Calculated properties

DFT (PBEsol) predicts that Ga₂Cu₂Se₃S in #5 (at a pressure of 3 GPa) has a calculated smallest direct gap of 0.461 eV. Measurements on CuGaS0.5Se1.5 (alloy, I-42d) at ambient pressure find an optical gap of 1.67 eV (absorption).
DFT (PBEsol) predicts that CdHgSe₂ in #26 has a lowest optical phonon at the zone centre (negative if imaginary) of 20.92 cm⁻¹.